According to PET-OMAD-S+D3(BJ) (machine-learned potential), vacancy-ordered double perovskite Cs$_{2}$SnCl$_{6}$ (Fm-3m, cubic) (under biaxial strain of -2% in the (001) plane) has an elastic strain energy of 1.998 meV atom⁻¹ and an average of the two in-plane principal stresses (tension taken as positive) of -0.624 GPa.
At the PET-MAD-S 1.6 (machine-learned potential) level, trigonal BaSi$_{2}$ (P-3m1, trigonal) (under biaxial strain of -1.5% in the (0001) plane) shows an elastic strain energy of 3.477 meV atom⁻¹ and an average of the two in-plane principal stresses (tension taken as positive) of -1.525 GPa.
According to rev-vdW-DF2, monoclinic H$_{3}$TeCCl$_{3}$ (P2$_{1}$/c, monoclinic) (-1% axial strain in the [010] direction) has an elastic strain energy of 0.102 meV atom⁻¹ and a uniaxial tensile stress (negative in compression) of -0.088 GPa.
At the GFN1-xTB (tight binding) level, trigonal TiO$_{2}$ (P3$_{2}$21, trigonal) (under biaxial strain of -0.8% in the (0001) plane) shows an elastic strain energy of 0.415 meV atom⁻¹ and an average of the two in-plane principal stresses (tension taken as positive) of -0.493 GPa.
According to SevenNet-l3i5 (machine-learned potential), LiNbO3-type InFeO$_{3}$ (under biaxial strain of +1% in the (11-20) plane) (remark: not the ground state) has an elastic strain energy of 1.663 meV atom⁻¹ and an average of the two in-plane principal stresses (tension taken as positive) of 2.239 GPa.
At the PET-OMat-S (machine-learned potential) level, monoclinic Ni$_{3}$In$_{2}$Sb$_{2}$ (C2/m, monoclinic) (under biaxial strain of +3% in the (001) plane) shows an elastic strain energy of 13.45 meV atom⁻¹ and an average of the two in-plane principal stresses (tension taken as positive) of 3.748 GPa.
According to MACE-MPA-0 (machine-learned potential), Ta2Al3C4 (P63/mmc) (-1% biaxial strain in the (11-20) plane) has an elastic strain energy of 2.889 meV atom⁻¹ and an average of the two in-plane principal stresses (tension taken as positive) of -4.154 GPa.
According to MACE-MPA-0 (machine-learned potential), orthorhombic BaPbZr$_{2}$O$_{6}$ (Pmm2, orthorhombic) (under biaxial strain of -3% in the (001) plane) has an elastic strain energy of 19.32 meV atom⁻¹ and an average of the two in-plane principal stresses (tension taken as positive) of -6.051 GPa.
According to GGA-PBE, monoclinic Sc$_{2}$InN$_{3}$ (C2/m, monoclinic) (under biaxial strain of +1.6% in the (001) plane) has an elastic strain energy of 6.029 meV atom⁻¹ and an average of the two in-plane principal stresses (tension taken as positive) of 5.033 GPa.
According to MACE-MPA-0 (machine-learned potential), In2GaAlO6 (Cm) (+2.25% uniaxial strain along [010], other dimensions held) has an elastic strain energy of 4.110 meV atom⁻¹ and a uniaxial tensile stress (negative in compression) of 4.663 GPa.
According to PET-MAD-S 1.6 (machine-learned potential), Nb2CN (R-3m) (-0.8% uniaxial strain along [0001]) has an elastic strain energy of 0.536 meV atom⁻¹ and a uniaxial tensile stress (negative in compression) of -1.987 GPa.
According to r2SCAN meta-GGA, tetragonal LaYAl$_{2}$O$_{6}$ (I-42m, tetragonal) (-1.5% axial strain in the [001] direction) has an elastic strain energy of 2.310 meV atom⁻¹ and a uniaxial tensile stress (negative in compression) of -4.739 GPa.
According to CHGNet 0.3.0 (machine-learned potential), cubic SnGe (F-43m, cubic) (-1% axial strain in the [111] direction) has an elastic strain energy of -0.031 meV atom⁻¹ and a uniaxial tensile stress (negative in compression) of 0.110 GPa.
According to GGA-PBEsol, tetragonal MgNiH$_{2}$ (P4/mmm, tetragonal) (under biaxial strain of +3% in the (001) plane) (remark: doubtful) has an elastic strain energy of 11.36 meV atom⁻¹ and an average of the two in-plane principal stresses (tension taken as positive) of 7.460 GPa.
According to PET-OMat-S (machine-learned potential), orthorhombic SnGe$_{7}$ (Pmm2, orthorhombic) (under biaxial strain of -0.8% in the (001) plane) has an elastic strain energy of 1.337 meV atom⁻¹ and an average of the two in-plane principal stresses (tension taken as positive) of -1.015 GPa.
According to WC, BaS2 (C2/c) (+3% biaxial strain in the (001) plane, other dimensions held) has an elastic strain energy of 13.39 meV atom⁻¹ and an average of the two in-plane principal stresses (tension taken as positive) of 2.340 GPa.
At the GFN1-xTB (tight binding) level, monoclinic AlB$_{7}$N$_{8}$ (Cm, monoclinic) (under biaxial strain of +1% in the (001) plane) shows an elastic strain energy of 3.099 meV atom⁻¹ and an average of the two in-plane principal stresses (tension taken as positive) of 7.516 GPa.
At the GGA-PBE level, orthorhombic Hf$_{3}$ZrO$_{8}$ (Amm2, orthorhombic) (-0.8% axial strain in the [010] direction) (remark: doubtful: it includes the strain energy of another functional's geometry) shows an elastic strain energy of 2.416 meV atom⁻¹.
According to GGA-PBEsol, 4H-Ge (under biaxial strain of +2% in the (0001) plane) (remark: doubtful) has an elastic strain energy of 8.493 meV atom⁻¹.
At the GGA-PBEsol level, orthorhombic NbPF (Cmmm, orthorhombic) (-1.2% axial strain in the [010] direction) (remark: doubtful) shows an elastic strain energy of 2.395 meV atom⁻¹.
At the DFT-LDA level, In2GaN3 (P3m1) (+4.5% shear strain between [1-100] and [0001]) shows an elastic strain energy of 4.864 meV atom⁻¹ and a τ of 2.506 GPa.
At the PET-OMAD-S+D3(BJ) (machine-learned potential) level, tetragonal HfTiZr$_{2}$O$_{8}$ (I-42m, tetragonal) (under biaxial strain of +3% in the (100) plane, other dimensions fixed) shows an elastic strain energy of 25.70 meV atom⁻¹ and an average of the two in-plane principal stresses (tension taken as positive) of 11.84 GPa.
According to GGA-PBE, orthorhombic TiSnO$_{4}$ (Pnc2, orthorhombic) (-0.8% axial strain in the [010] direction) has an elastic strain energy of 0.455 meV atom⁻¹ and a uniaxial tensile stress (negative in compression) of -1.275 GPa.
At the PET-OMat-S (machine-learned potential) level, cubic HfV$_{2}$O$_{7}$ (Pa-3, cubic) (under biaxial strain of +2.4% in the (111) plane) shows an elastic strain energy of 7.802 meV atom⁻¹ and an average of the two in-plane principal stresses (tension taken as positive) of 3.001 GPa.
At the GGA-PBE level, layered lithium cobalt oxide (+1% biaxial strain in the (0001) plane) shows an elastic strain energy of 1.857 meV atom⁻¹ and an average of the two in-plane principal stresses (tension taken as positive) of 3.946 GPa.
At the MACE-MPA-0 (machine-learned potential) level, orthorhombic ZrVSiGe (Pmm2, orthorhombic) (under biaxial strain of +2.4% in the (001) plane) (remark: doubtful: it relaxed to a cell whose proportions differ from the given one's by over 8%) shows an elastic strain energy of 10.65 meV atom⁻¹ and an average of the two in-plane principal stresses (tension taken as positive) of 4.196 GPa.
According to PBE+D3(BJ), CuAu-I ordered InGaAs$_{2}$ (P-4m2, tetragonal) (under biaxial strain of +1.5% in the (001) plane) has an elastic strain energy of 3.206 meV atom⁻¹ and an average of the two in-plane principal stresses (tension taken as positive) of 1.224 GPa.
According to EAM (force field), monoclinic Pd$_{4}$Au$_{3}$Ag (C2/m, monoclinic) (under biaxial strain of +3% in the (100) plane) has an elastic strain energy of 10.47 meV atom⁻¹ and an average of the two in-plane principal stresses (tension taken as positive) of 3.223 GPa.
At the GGA-PBE level, GeSi2N4 (Imma) (-2.4% biaxial strain in the (001) plane, other dimensions held) (remark: doubtful) shows an elastic strain energy of 22.19 meV atom⁻¹.
According to GGA-PBEsol, trigonal K$_{2}$TeO$_{3}$ (P-3, trigonal) (under biaxial strain of -3% in the (0001) plane) has an elastic strain energy of 9.149 meV atom⁻¹ and an average of the two in-plane principal stresses (tension taken as positive) of -2.369 GPa.
According to PET-OMAD-S (machine-learned potential), monoclinic AuCuSn$_{2}$ (C2/m, monoclinic) (-3% axial strain in the [001] direction) has an elastic strain energy of 7.087 meV atom⁻¹ and a uniaxial tensile stress (negative in compression) of -3.996 GPa.
According to GGA-PBEsol, YSc3InN5 (R3m) (+3.6% biaxial strain in the (0001) plane, other dimensions held) has an elastic strain energy of 43.55 meV atom⁻¹ and an average of the two in-plane principal stresses (tension taken as positive) of 15.07 GPa.